Simulation summary

| Compound | Symmetry | Case | measured | Method | Calculated band gap [eV] |
|---|---|---|---|---|---|
| BaKr₂F₆ | C2/m, no. 12 | - | - | HSE | 3.80 |
| Tl₃In₂O₅(OH)₅ | Pm, no. 6 | - | - | HSE | 1.75 |
| Li₂GeIrO₆ | Pnn2, no. 34 | - | - | HSE | 1.96 |
| ZnNiSb₂O₅ | P2₁/c, no. 14 | - | - | r²SCAN+U+rVV10 | 2.67 |
| Co₂Sb₂O₅ | P2₁/c, no. 14 | - | - | r²SCAN+U+rVV10 | 2.22 |
| MnVBO4 | Pnma | - | - | r²SCAN+U | 1.12 |
| potassium magnesium phosphide (KMgP) | P4/nmm, no. 129 | - | - | HSE | 2.58 |
| bismuth gallium oxide (BiGaO₃) | Pnma, no. 62 | - | - | HSE | 4.00 |
| iron fluoride (Fe₉F₂₉) | P6₃/m, no. 176 | - | - | r²SCAN+U | 3.68 |
| Mg₂(BO₃)(OH) | Pna2₁, no. 33 | - | - | r²SCAN+rVV10 | 6.02 |
| Hf₂GeO₆ | P321, no. 150 | - | - | r²SCAN+U | 4.24 |
| cadmium iron telluride (Cd₄Fe₆Te₁₃) | I-43m, no. 217 | - | - | r²SCAN | 0.54 |
| rubidium zinc chromium selenide (Rb₂ZnCr₂Se₄) | P4₂/nnm, no. 134 | - | - | r²SCAN+rVV10 | 0.00 |
| strontium aluminum sulfide (SrAl₂S₄) | I422, no. 97 | - | - | r²SCAN | 4.34 |
| actinium copper oxide (AcCuO₂) | R-3m, no. 166 | - | - | r²SCAN+rVV10 | 2.54 |
| Bi₂InO₂S₂Cl | I4mm, no. 107 | - | - | HSE | 1.53 |
| CuIn₂AsS₂ | I-4m2, no. 119 | - | - | r²SCAN | 0.00 |
| InOsO4 | P21212 | - | - | HSE | 1.50 |
| Fr4SrCdPo4 | I222 | - | - | HSE | 1.80 |
| Ba₃Cd₂Sc₂P₂O₅ | I4/mmm, no. 139 | - | - | HSE | 2.17 |
| CaAgCuCl4 | Imma | - | - | r²SCAN | 1.86 |
| zinc-blende AlP | F-43m | - | band gap = 2.45 eV (300 K) | r²SCANh | 2.40 |
| magnesium vanadium oxide (Mg₂VO₃) | Ibam, no. 72 | - | - | r²SCAN+U | 2.22 |
| RbSrSi2NH6F22 | P1 | - | - | HSE | 6.81 |
| IrI₂Br₂ | P-1, no. 2 | no spin | - | r²SCAN+rVV10 | 1.35 |
| CaB₂TeO₆ | Pna2₁, no. 33 | - | - | r²SCAN | 4.02 |
| titanium silicide (Ti₅Si₃) | I4/mcm, no. 140 | - | Ti5Si3 (P63/mcm): band gap = 0 eV (metallic, no gap) | r²SCAN | 0.00 |
| barium manganese chromium oxide (BaMnCrO₆) | P-1, no. 2 | - | - | r²SCAN+U | 0.63 |
| LiTlRhMo2O3(PO4)3 | P21/m | - | - | r²SCAN+U | 1.26 |
| Ta2O5 | I41/amd | - | Ta2O5 (phase not stated): band gap = 3.9 eV | r²SCAN+rVV10 | 2.81 |
| HfTa3WB5O20 | I41md | - | - | HSE | 3.67 |
| In₈P₆S₃ | Imm2, no. 44 | - | - | HSE | 1.23 |